r²SCAN gives the N–vacancy complex (N_O–V_O) in alpha-quartz silicon dioxide (charge -1, atom: O with 2 Si at 1.61 to 1.67 Å, 2.5 Å from the defect) a ground-state Bader charge of O of -1.62 e and a Bader charge difference Δq of O (defective minus pristine crystal) of 0.00 e.
r²SCAN on r²SCAN+rVV10 geometries predicts that a surface O atom (bonded to H and Hf, and to Ga of the adsorbate; accepting an H bond from O; 0.1 Å above the adsorbate-free surface's top heavy atom) beside intact adsorbed GaMe3 on hydroxyl-covered monoclinic HfO2(-111) with OH densities of 2.3 nm⁻² (terminal) and 2.3 nm⁻² (bridging) (adsorbed at an areal density of 0.76/nm²) has a Bader charge on O in the ground state of -1.30 e and a Bader charge on core-ionised O, counting the hole's positive charge of -0.88 e.
r²SCAN on r²SCAN+rVV10 geometries gives an O atom (in C5HF6O2; bonded to C, and to Al of the surface; one of 2 alike) of reacted hexafluoroacetylacetone (enol) (split into C5HF6O2 (on Al) and H (on O)) on bare α-Al2O3(0001) (coverage 0.73 per nm²) (remark: other products may be lower; less sure, as electrons probably drifted into a level that the hole pulls down) a Bader charge on core-ionised O, counting the hole's positive charge of -0.77 e and a change in adsorbate Bader electron population from the ground state to the core-hole state (overestimates electron transfer) of 0.13.